DFT results

DFT (LDA) predicts that defective BaZrO$_{3}$ in the perovskite structure with 1 O vacancy and 1 Zr-site Ca per 8 f.u. (lowest-energy configuration found, zero stress, space group Pm, pseudocubic axes with a ≤ b ≤ c) (remark: not checked against measurements; includes local shifts around the defects) has an average Zr polar off-centering along a of 0.015 Å, a site-averaged Zr polar displacement δ$_{b}$ of 0.012 Å and a c component of the average Zr polar displacement of 0.000 Å.